Computed values

| crystal | symmetry | system | theory | remark | result |
|---|---|---|---|---|---|
| MgGa | P-6m2 | - | v2-sregTM | - | density of states within about 0.2 eV of the Fermi energy 0.371 states/eV per atom; average v<sub>F</sub> 12.07 10⁵ m/s |
| AgAl<sub>4</sub>Cu<sub>3</sub>Ta<sub>4</sub> | P2/m, #10 | - | PBEsol | - | density of states within about 0.4 eV of the Fermi energy 0.579 states/eV per atom; shear modulus (VRH average) 107.9 GPa; isotropic Young's modulus in the Voigt–Reuss–Hill (VRH) scheme 269.8 GPa; highest Gamma-point phonon wavenumber of the calculated cell 503.0 cm-1; TaCuAl–TaAgAl mixing energy (Imma endmembers as reference) 5.145 meV/atom; Poisson's ratio (Voigt–Reuss–Hill average) 0.250 |
| Cd<sub>2</sub>RuSc<sub>2</sub> | I4/mmm, #139 | - | r2SCAN+SOC | - | density of states within about 0.2 eV of the Fermi energy 0.372 states/eV per atom |
| OPb<sub>2</sub>SSr<sub>6</sub> | Fm-3m, #225 | - | HSE06 | - | volume 32 Å3/atom |
| YZrSb | P4/nmm | - | SevenNet-0 (machine-learned potential) | - | lowest zone-center optical phonon frequency (negative if imaginary) 65.16 cm-1 |
| potassium telluride | Fm-3m, #225 | +4.5% uniaxial strain along [001] | MN12-SX | - | calculated smallest valence-to-conduction band gap at the same k-point 2.179 eV |
| Ru<sub>4</sub>Sc<sub>3</sub>W | P4/mmm, #123 | - | HSE12 | - | density of states within about 0.2 eV of the Fermi energy 0.262 states/eV per atom |
| AsISe | P2<sub>1</sub>/m, #11 | - | AFQMC | - | cohesion energy 2.503 eV/atom |
| OTi<sub>6</sub> | Cmmm, #65 | - | WC | - | density of states within about 0.2 eV of the Fermi energy 0.793 states/eV per atom |
| Al<sub>5</sub>W | R32, #155 | +3.6% uniaxial strain along [1-100] | OFR2 | - | density of states within about 0.2 eV of the Fermi energy 0.251 states/eV per atom; E<sub>strain</sub> 10.27 meV/atom; uniaxial tensile stress (negative in compression) 5.861 GPa |
| Sc2S3 | C2/c | - | r2SCAN+D3(BJ) | - | volume 21 Å3/atom |
| DyMn<sub>2</sub>O<sub>6</sub> | P-31m, #162 | - | SevenNet-0 (machine-learned potential) | not the ground state | stiffness matrix element C44 61.99 GPa; Poisson's ratio (Voigt–Reuss–Hill average) 0.314; polycrystalline longitudinal sound velocity 6.113 km/s; transverse acoustic velocity v<sub>T</sub> in polycrystalline form 3.183 km/s; θ<sub>D</sub> from the mean sound velocity 466.8 K |
| Ba2FeTaO6 | Fm-3m | - | r2SCAN | not the ground state | volume 13 Å3/atom |
| COV<sub>2</sub> | I4<sub>1</sub>/amd, #141 | on the lattice of Ti2CO | SG4 | - | density of states within about 0.2 eV of the Fermi energy 0.948 states/eV per atom |
| HgNZr<sub>2</sub> | Cmcm, #63 | - | PET-OMat-S (machine-learned potential) | - | shear modulus (VRH average) 64.16 GPa; isotropic Young's modulus in the Voigt–Reuss–Hill (VRH) scheme 165.7 GPa; Poisson's ratio (Voigt–Reuss–Hill average) 0.291; polycrystalline longitudinal sound velocity 4.751 km/s; transverse acoustic velocity v<sub>T</sub> in polycrystalline form 2.578 km/s; θ<sub>D</sub> from the mean sound velocity 332.6 K |
| Ba<sub>5</sub>P<sub>4</sub> | Cmce, #64 | - | PBEsol | doubtful | average ε<sub>∞</sub> 10.25; isotropically averaged refractive index n(λ → ∞) 3.202 |